compound  symmetry  system  theory  remark  net magnetic moment μ [μ_B/atom]
(001)-oriented tetragonal erbium orthovanadate surface  I4$_1$/a, #88  d$_{slab}$ = 8.3 Å  HSE06  -  0.50
tetragonal Co$_2$FeNi  P4mm, #99  -  HISS  -  1.85
(110)-oriented cubic Br$_6$CrCs$_2$K surface  Fm-3m, #225  d$_{slab}$ = 11.8 Å  HSE06  -  0.30
Al$_4$CoRh$_5$  -  (110) film, thickness ≈ 8 Å, Ga substituted for the outermost Al  r²SCAN  -  0.33
(101)-oriented tetragonal B$_2$CoFe$_2$ surface  P4/mbm, #127  d$_{slab}$ = 3.8 Å  BEEF-vdW  -  1.00
tetragonal FeMn$_4$Ni$_4$Pt  P4/m, #83  -  PBEsol+SOC  -  2.04
HfNbCrN3  C2/m  -  HISS  not the ground state  0.34
(001)-oriented monoclinic Ca$_2$F$_8$Rh surface  C2/m, #12  d$_{slab}$ = 4.2 Å  r²SCAN  -  0.09